Simulation summary

H as an interstitial at the interface of Al(001) on Si(001), 1.69×10¹⁴ per cm² by hybrid DFT (HSE06) (remark: an idealized interface; the same calculation in r2SCAN failed its lab check) → electron Schottky barrier height 0.87 eV, φB,p 0.28 eV